Computed values

[r²SCAN with the gap of HSE06, with independent particles] Ca10InNb5O24 in P1: highest principal long-wave refractive index = 2.03, energy of the single oscillator that stands for its dispersion = 8.9 eV
[r²SCAN with the gap of HSE06, with independent particles] TiSnO4 in Cmmm: highest principal long-wave refractive index = 2.27, energy of the single oscillator that stands for its dispersion = 7.6 eV